{"formula": "ScBiTeO6", "sg": "P-31c", "xc": "HSE06", "theoretical band gap Eg [eV]": 3.52}
{"formula": "In9Ag4Y11 (110) surface", "sg": "Cmmm", "xc": "r2SCAN", "surface formation energy [J/m^2]": 1.08}
{"formula": "LaMg4O10B3", "sg": "Cm", "xc": "r2SCAN", "density ρ [g/cm³]": 3.73, "energy relative to the most stable decomposition products [meV/atom]": 78, "energy of cohesion [eV per atom]": 6.15}
{"formula": "zirconium tin carbide MAX phase (10-10) surface", "xc": "r2SCAN", "WF [eV]": 3.73}
{"formula": "Sn5Pd3Y2", "sg": "Cmc21", "xc": "r2SCAN", "mean atomic volume [A^3/atom]": 21.9}
{"formula": "MAX-phase GaMo2C", "xc": "linear response in r2SCAN", "electron-phonon coupling constant": 0.86}
{"formula": "SbSe2", "sg": "Cmc21", "xc": "r2SCAN+rVV10", "magnetization M [μB per atom]": 0.00}
{"formula": "GaY2As", "sg": "Cmcm", "xc": "r2SCAN", "magnetization M [μB per atom]": 0.00}
{"formula": "InGeS3", "sg": "R-3", "xc": "r2SCAN+rVV10", "lattice thermal conductivity κa at 300 K from r2SCAN BTE calculations [W/m-K]": 7.65, "component of the lattice thermal conductivity tensor along b at 300 K (DFT-r2SCAN, BTE) [W/m-K]": 7.65, "c-axis κ_lat at 300 K from first-principles Boltzmann transport (r²SCAN) [W/m-K]": 1.97, "κ-weighted median phonon MFP (r2SCAN, BTE, 300 K) [nm]": 64.1, "isotope-pure κph at T = 300 K, averaged over directions (BTE, r2SCAN) [W/m-K]": 5.80, "proportion of heat-carrying phonon scattering due to four-phonon interactions in an r2SCAN BTE calculation at 300 K [%]": 5.6}
{"formula": "BiScS3", "sg": "R3c", "xc": "rev-vdW-DF2", "magnetization M [μB per atom]": 0.00}
{"formula": "Pb2Pd3Te", "sg": "Cmcm", "xc": "r2SCAN, intrinsic part, bands filled at 300 K", "σSH (r2SCAN, spin ∥ spin current) [ħ/e S/cm]": 461, "intrinsic spin Hall conductivity calculated with r²SCAN [ħ/e S/cm]": 315}
{"formula": "Pt3La2Si", "sg": "P21/m", "xc": "r2SCAN with the coupling to phonons", "r2SCAN Sommerfeld coefficient [mJ/(mol K²)]": 12.40}
{"formula": "Pt2Pd5", "sg": "C2/m", "xc": "r2SCAN+rVV10", "magnetization M [μB per atom]": 0.39}
{"formula": "Al3YCl12", "sg": "P3112", "xc": "r2SCAN+rVV10", "mean atomic volume [A^3/atom]": 29.6}
{"formula": "Al4Ti8CN3 (10-11) surface", "sg": "P-3m1", "xc": "r2SCAN", "surface formation energy [J/m^2]": 2.02}
{"formula": "chalcopyrite SnBeAs2", "sg": "I-42d", "xc": "r2SCAN", "density ρ [g/cm³]": 5.17, "energy relative to the most stable decomposition products [meV/atom]": -73, "energy of cohesion [eV per atom]": 3.43}
{"formula": "Zn2Ti3O", "sg": "P4132", "xc": "r2SCAN", "density ρ [g/cm³]": 6.11, "energy relative to the most stable decomposition products [meV/atom]": -8, "energy of cohesion [eV per atom]": 4.46, "DOS at EF [per eV per atom]": 0.65}
{"formula": "arsenopyrite-type RuAsS (010) surface", "xc": "r2SCAN+rVV10", "surface formation energy [J/m^2]": 1.57}
{"formula": "In2Ca3O6 (130) surface", "sg": "Pbam", "xc": "r2SCAN", "remark": "may be polar", "surface formation energy [J/m^2]": 1.35}
{"formula": "SnSrGeO5", "sg": "C2/c", "case": "wavelength: 589", "xc": "HSE06 with independent particles", "HSE06 absorption coefficient at 589 nm [per μm]": 0, "HSE06 high-frequency dielectric constant in the independent-particle approximation": 3.14, "Abbe value based on the HSE06 electronic structure": 46.1}
{"formula": "AlF3", "sg": "Pm-3m", "xc": "HSE06, on the structure from r2SCAN", "HSE06 electronic dielectric constant": 1.83}
{"formula": "MgHgSn2P4", "sg": "I-4", "xc": "HSEsol", "theoretical band gap Eg [eV]": 1.35}
{"formula": "FeTl2F5", "sg": "P4/mmm", "xc": "r2SCAN", "theoretical band gap Eg [eV]": 2.44}
{"formula": "ordered Ba0.5Sr0.5Sm2O4", "sg": "Pmc21", "xc": "r2SCAN+rVV10", "mean atomic volume [A^3/atom]": 15.8}
{"formula": "W5Ge3", "sg": "I4/mcm", "xc": "r2SCAN", "root-mean-square band velocity at EF [10⁵ m/s]": 3.12, "intraband plasma frequency for a-axis polarisation [eV]": 3.57, "plasma energy along the b direction [eV]": 3.57, "intraband plasma frequency for c-axis polarisation [eV]": 3.45}
{"formula": "Zr2MgO5", "sg": "Cmcm", "xc": "r2SCAN", "first-step gravimetric water uptake from ice, relative to the starting solid [%]": 6.3}
{"formula": "Y2SrS4", "sg": "Pnma", "case": "temperature: 300, mass of: Sr, mass: 137.3", "xc": "Boltzmann equation in r2SCAN, with Sr's mass set to 137.3", "orientation-averaged phonon thermal conductivity at 300 K from the Boltzmann transport equation using r²SCAN and a modified mass for one element [W/m-K]": 2.21, "largest principal value of the r2SCAN BTE lattice thermal conductivity tensor at 300 K with the mass of one element artificially altered [W/m-K]": 3.50, "minimum over directions of the lattice thermal conductivity κl at 300 K from r2SCAN Boltzmann transport with mass substitution on one element [W/m-K]": 1.41, "r2SCAN-BTE phonon thermal conductivity anisotropy factor (highest/lowest direction) at 300 K after changing the atomic mass of one element": 2.49, "orientationally averaged lattice thermal conductivity κl at 300 K with monoisotopic elements and mass substitution on one species (Peierls–Boltzmann equation, r2SCAN) [W/m-K]": 2.22, "average frequency-normalised phonon broadening at 300 K from Boltzmann transport in r2SCAN with a modified mass for one element [%]": 2.18}
{"formula": "Dy2SrO4", "sg": "Pnma", "xc": "HSE06", "remark": "4f levels left out", "theoretical band gap Eg [eV]": 5.23}
{"formula": "CrB-type PdZr (001) surface", "xc": "r2SCAN+rVV10", "surface formation energy [J/m^2]": 2.10}
{"formula": "BaP8", "sg": "P-1", "xc": "r2SCAN", "density ρ [g/cm³]": 3.15, "energy relative to the most stable decomposition products [meV/atom]": 3, "energy of cohesion [eV per atom]": 3.64}
{"formula": "Ni4ScAs2", "sg": "P42/mnm", "xc": "r2SCAN", "magnetization M [μB per atom]": 0.00}
{"formula": "Cu2InS3", "sg": "Cc", "xc": "r2SCAN+rVV10", "mean atomic volume [A^3/atom]": 19.6}